Within DD-r2SCAN, a Se-for-O substitution in monoclinic HfO2 in P21/c (on the O site with 3 Hf neighbours at a mean 2.08 Å, net spin 1 μB at charge +3 and 0 μB at charge +2) (remark: it has rearranged away from the named sites; one charge is never the lowest (negative U); the host also self-traps holes; such values missed their lab check) is found to have a classical (Franck-Condon) emission energy for radiative hole capture at charge +2 of 0.48 eV and a vertical optical transition energy for hole ionization at q = +3 of 2.80 eV.
Within r2SCAN meta-GGA, a Nb-for-Si substitution in beta-Si3N4 (net spin 0 μB at charge +1 and 1 μB at charge 0) (remark: such energies were too low in their lab check) is found to have a vertical emission energy for recombination of a conduction band electron with the defect in charge state +1 of 2.26 eV, a vertical defect-to-conduction-band transition energy, initial charge 0 of 3.63 eV, a classical (Franck-Condon) emission energy for radiative hole capture at charge 0 of 1.36 eV and a vertical optical transition energy for hole ionization at q = +1 of 2.73 eV.